| crystal | space group | system | theory | remark | lowest principal value of the elastic dipole (positive if it expands the crystal) (charge +1, Fermi level at the valence band top) [eV] | middle principal value of the elastic dipole (positive if it expands the crystal) (charge +1, Fermi level at the valence band top) [eV] | highest principal value of the elastic dipole (positive if it expands the crystal) (charge +1, Fermi level at the valence band top) [eV] |
|---|---|---|---|---|---|---|---|
| HfO2 | Pca21 | N on O's site next to Ta on Hf's site, in its lowest form at each charge | DFT-HSE06 | the supercell may bias an open shell's anisotropy; not checked against measurements | -5.8 | -2.6 | 0.6 |